Computed values

formula & case & theory & remark & reaction energy per molecule for raising the grafting density from 0 to 0.6 nm⁻² [eV] & reaction energy per molecule for raising the grafting density from 0.6 to 1.2 nm⁻² [eV] & reaction energy per molecule for raising the grafting density from 1.2 to 1.8 nm⁻² [eV] & reaction energy per molecule for raising the grafting density from 1.8 to 2.4 nm⁻² [eV] \\
\hline
clean (111) surface of platinum & inhibitor layer of aniline (bound by aniline → aniline*), 1.67 nm² cell & optB88-vdW//r2SCAN+rVV10 & r2SCAN+rVV10 missed its lab check on layers' densities and losses & -2.19 & -1.71 & -1.23 & -0.59 \\